DFT-PBEsol run on In7P4Sb3 in R3m finished: VRH shear modulus G = 25.35 GPa, Hill-averaged Young's modulus = 65.63 GPa, stiffness matrix element C11 = 91.50 GPa, stiffness matrix element C12 = 35.04 GPa, stiffness matrix element C13 = 31.10 GPa, stiffness matrix element C33 = 101.3 GPa
rev-vdW-DF2 run on B4P2NSb in P-4m2 finished: wavenumber of the lowest-lying optical phonon at the Brillouin zone centre (negative if imaginary) = -248.9 1/cm
MACE-MPA-0 (machine-learned potential) run on LaZr3 in Pmm2 finished: formation energy = 0.14 eV/atom
PET-OMat-S (machine-learned potential) run on MgAg2SiSe4 in I-42m finished: volume = 25.8 Å^3/atom
DFT-PBEsol run on VTe4 in P4/mcc finished: B0 = 38 GPa
PBEsol+D3 run on CaClI in C2/m (remark: doubtful) finished: orientationally averaged effective hole mass (harmonic average) = 1.057 mₑ
rSCAN run on Hf2Ti2O in P4/mmm, -1% uniaxial strain along [110] finished: volume = 15.9 Å^3/atom
DFT (LDA) run on In2PtAg in P4/mmm finished: density of states within about 0.2 eV of the Fermi energy = 0.284 states/eV per atom
BEEF-vdW run on Ag2InSnSb2 in R3m finished: density of states within about 0.2 eV of the Fermi energy = 0.457 states/eV per atom
DFT-r2SCAN run on CdZn2S3 in Cc, at 2 GPa finished: unit-cell edge length a = 6.727 Å, b-axis length = 11.71 Å, c-axis lattice parameter = 6.698 Å, D_calc = 4.521 g/cm³, average distance from each atom to its closest neighbor = 2.345 Å, minimum first-shell distance around Zn = 2.307 Å
evGW@r2SCAN run on K2SnCl2I4 in C2/m finished: calculated energy band gap = 3.15 eV
PET-MAD-S 1.6 (machine-learned potential) run on BeHg4STe4 in Imm2 finished: formation energy = -0.25 eV/atom